substitutional Ti at the Ta site 3.3 Å below the Si-terminated TaSi2(10-12) surface; rev-vdW-DF2; Ti–Ta nearest-neighbour distance 3.20 Å